DFT results

AlVO3 (space group R3c, no. 161) by DFT-PBE -> calculated bandgap energy 0.00 eV
tetragonal RbCrF3 perovskite (space group I4/mcm) by DFT-r2SCAN -> maximum on-site magnetic moment 3.08 μ_B, volume magnetization μ0M 0.00 T, energy gain of the FM state over the most stable alternative spin configuration -7 meV per magnetic atom